First-principles data

MnFePd2PtNi3 in Pmmm by SOGGA11 => net magnetic moment 1.15 μB/atom